Calculated properties

Compound & Case & Functional & Remark & Result \\
\hline
a-InGaZnO₄ (cooling rate 270 K/ps) & Zn atom (bonded to 4 O at 1.91 to 2.03 Å), defect-free, quenched sample 7 & r2SCAN with semicore states & such values missed their lab check; a learned potential made the glass & ⁶⁷Zn quadrupole coupling constant (C_Q) 19.2 MHz \\
low quartz (SiO₂) & C_Si–N_O center, charge -1, C1 symmetry, local vibrational mode: the 3rd highest of 4, in a phonon gap & HSE06 at r2SCAN's lattice & its lab check passed, but had no case like this; the structure may be metastable in r2SCAN & harmonic frequency ω 991 cm⁻¹ \\